DFT results

Task: estimate the r2SCAN meta-GGA result for FeMn3N (Cmmm).
Answer: mean Bader basin volume (Mn) 11.9 Å³, mean Bader basin volume (Fe) 15.3 Å³ and mean Bader basin volume (N) 9.5 Å³

Q: What does r2SCAN meta-GGA give for InO4Pu (Cmmm)?
A: The mean electron effective mass is 9.90 m_e.

Task: estimate the r²SCAN+rVV10 result for C11H10N4O (Aea2).
Answer: distance to the next valence band 0.00 eV

Q: What does r²SCAN+rVV10 shifted to the HSE06 gap give for Sb4Se7Sn (P21/m)?
A: The refractive index at long wavelengths is 3.95, the electronic permittivity is 15.6, the refractive index at 589 nm is 5.22, the birefringence at long wavelengths is 0.708, the birefringence at 589 nm is 2.023 and the onset of direct absorption at 1 per μm is 1.14 eV.

Q: What does r2SCAN meta-GGA give for Ca3Ge3Ni (C2/m)?
A: The absorption of a small sphere in water (400 to 700 nm) is 15 μm²/μm³ and the absorption of a small sphere in water (700 to 1350 nm) is 8.1 μm²/μm³.

Task: estimate the r2SCAN meta-GGA result for CrMnSe3Tl (P21/m).
Answer: energy above hull 18 meV/atom, cohesive energy 3.51 eV/atom, density 6.20 g/cm³ and formation energy with spin-orbit coupling -0.758 eV/atom

Q: What does r2SCAN meta-GGA give for CMo2Si2Th (P4/mmm)?
A: The quadrupole coupling size (Mo) is 7.62 MHz, the highest NQR line (Mo) is 2.06 MHz, the field gradient Vzz (Si) is 1.76 ×10²¹ V/m², the field gradient's asymmetry (Si) is 0.00, the field gradient Vzz (C) is 1.97 ×10²¹ V/m² and the field gradient's asymmetry (C) is 0.00.

Task: estimate the r2SCAN meta-GGA result for Mg8PtSn2 (Immm).
Answer: electrons per atom (filled shells, Pt 5d) 9.5, band centre from the Fermi level (filled shells, Pt 5d) -3.58 eV, electrons per atom (filled shells, Sn 5s) 1.8, band centre from the Fermi level (filled shells, Sn 5s) -7.76 eV, electrons per atom (filled shells, Sn 5p) 4.4 and band centre from the Fermi level (filled shells, Sn 5p) -2.89 eV

Task: estimate the r2SCAN meta-GGA result for Rh3Y4Zn (P4/mmm).
Answer: interband ε2 (3 eV) 10 and interband ε2 (5 eV) 10

Q: What does r²SCAN+U give for Ca4FeO24Si8Zn3 (P1)?
A: The mean Bader basin volume (Ca) is 11.7 Å³, the mean Bader basin volume (Zn) is 8.5 Å³, the mean Bader basin volume (Fe) is 9.2 Å³, the mean Bader basin volume (Si) is 2.8 Å³ and the mean Bader basin volume (O) is 14.3 Å³.

Q: What does r²SCAN+rVV10 give for Ba6FNSn2 (Fm-3m)?
A: The wavelength (dip in reflectance) is 390 nm and the reflectance (dip in reflectance) is 33 %.

Task: estimate the r²SCAN+rVV10 result for C7H8ClNO6 (P-1).
Answer: elastic constant (C45) 2.1 GPa, elastic constant (C46) -1.8 GPa and elastic constant (C56) -3.4 GPa

Q: What does r²SCAN+U+rVV10 shifted to the HSE06 gap give for TiIBr2 (Amm2)?
A: The refractive index at 589 nm (along a) is 2.45, the refractive index at 589 nm (along b) is 2.31 and the refractive index at 589 nm (along c) is 2.21.

Task: estimate the r2SCAN meta-GGA result for CuRh2V (P4/mmm).
Answer: net magnetic moment 0.07 μB/atom

Q: What does r2SCAN meta-GGA give for Cs5AmO6 (C2/m)?
A: The electron mass (at 3° from [101]) is 8.2 m_e, the electron mass (along b) is 17 m_e and the electron mass (along [10−1]) is 20 m_e.

Q: What does r2SCAN meta-GGA give for Al3U (Pm-3m)?
A: The reflectance (450 nm) is 59 %, the reflectance (550 nm) is 52 %, the reflectance (633 nm) is 54 % and the reflectance (650 nm) is 56 %.

Task: estimate the r2SCAN meta-GGA result for YAlSi (P-6m2).
Answer: nearest neighbours (Al–Si) 2.40 Å and nearest neighbours (Y–Al) 3.13 Å

Task: estimate the r²SCAN+rVV10 result for La4PdTe3 (Cmmm).
Answer: electrons per atom (filled shells, La 5d) 2.1, band centre from the Fermi level (filled shells, La 5d) -2.51 eV, electrons per atom (filled shells, La 4f) 0.2, band centre from the Fermi level (filled shells, La 4f) -2.35 eV, electrons per atom (filled shells, Pd 4d) 9.2 and band centre from the Fermi level (filled shells, Pd 4d) -3.31 eV

Q: What does r²SCAN+rVV10 give for C8H9NO3 (P21)?
A: The hole mass (normal to the bc plane) is 1.6 m_e, the hole mass (along b) is 2.5 m_e and the hole mass (along c) is 8.3 m_e.

Task: estimate the r²SCAN+rVV10 result for InRbSb (C2/m).
Answer: volume 34.9 Å³/atom

Task: estimate the r²SCAN+rVV10 shifted to the HSE06 gap result for Cl4K2Zn (Pnma).
Answer: onset of direct absorption at 1 per μm 6.04 eV, calculated onset above band gap 0.08 eV, onset of direct absorption at 10 per μm 6.77 eV, direct absorption at 589 nm 0.00 per μm and efficiency of an ideal solar cell 0.5 μm thick by direct absorption 0.0 %

Q: What does r2SCAN meta-GGA give for B2CrFe5Sc2 (P4212)?
A: The largest spin moment within a sphere is 2.46 μB and the best other order less best altermagnet is -19 meV per magnetic atom.

Task: estimate the r2SCAN meta-GGA result for VGeSi (P3212).
Answer: electrons per atom (filled shells, V 3d) 4.2, band centre from the Fermi level (filled shells, V 3d) -1.97 eV, electrons per atom (filled shells, Ge 4s) 1.3, band centre from the Fermi level (filled shells, Ge 4s) -9.13 eV, electrons per atom (filled shells, Ge 4p) 2.8 and band centre from the Fermi level (filled shells, Ge 4p) -4.68 eV

Task: estimate the r2SCAN meta-GGA result for O8Pd3Zn2 (C2/m).
Answer: bulk over shear modulus 4.88, longitudinal sound speed 5.35 km/s, transverse sound speed 2.15 km/s, mean sound speed 2.43 km/s, Debye temperature 323 K and minimum lattice thermal conductivity 1.1 W/(m K)

Q: What does r2SCAN meta-GGA give for Al2BaGe2 (I4/mmm)?
A: The electrons per atom (filled shells, Ba 5p) is 6.0, the band centre from the Fermi level (filled shells, Ba 5p) is -14.16 eV, the electrons per atom (filled shells, Al 3p) is 1.9, the band centre from the Fermi level (filled shells, Al 3p) is -4.90 eV, the electrons per atom (filled shells, Ge 4s) is 1.4 and the band centre from the Fermi level (filled shells, Ge 4s) is -8.06 eV.

Task: estimate the r2SCAN meta-GGA result for Pt2SiSn (Pmmn).
Answer: width of hyperbolic range 0.00 eV and mean interband ε2 from 800 to 2500 nm 28

Q: What does r2SCAN meta-GGA give for In2ZnZr3 (P4/mmm)?
A: The elastic constant (C11) is 158 GPa, the elastic constant (C12) is 69.6 GPa, the elastic constant (C13) is 79.9 GPa, the elastic constant (C33) is 148 GPa, the elastic constant (C44) is 76.4 GPa and the elastic constant (C66) is 40.1 GPa.

Q: What does r²SCAN+rVV10 shifted to the HSE06 gap give for AgBiCl5K (C2/c)?
A: The refractive index at 589 nm (at 16° from c) is 1.94, the refractive index at 589 nm (at 34° from a) is 1.98 and the refractive index at 589 nm (along b) is 1.99.

Task: estimate the r2SCAN meta-GGA result for Hf2V3Ni (R-3m).
Answer: permittivity at 633 nm (ε1) -8.4 and permittivity at 633 nm (ε2) 27

Task: estimate the r2SCAN meta-GGA result for AlLaPt4Zn2 (R-3m).
Answer: field gradient Vzz (La) -13.1 ×10²¹ V/m², field gradient's asymmetry (La) 0.00, quadrupole coupling size (La) 65.4 MHz, highest NQR line (La) 14.0 MHz, field gradient Vzz (Zn) 4.93 ×10²¹ V/m² and field gradient's asymmetry (Zn) 0.00

Task: estimate the r2SCAN meta-GGA result for BGa7N8 (Cm).
Answer: electrons per atom (filled shells, Ga 4s) 0.7, band centre from the valence band top (filled shells, Ga 4s) -7.22 eV, electrons per atom (filled shells, Ga 4p) 0.9, band centre from the valence band top (filled shells, Ga 4p) -3.41 eV, electrons per atom (filled shells, B 2p) 1.3 and band centre from the valence band top (filled shells, B 2p) -4.31 eV

Task: estimate the r2SCAN meta-GGA result for GdLa2O7Sb (Imma).
Answer: hole mass (along a) 0.82 m_e, hole mass (along b) 2.8 m_e and hole mass (along c) 6.3 m_e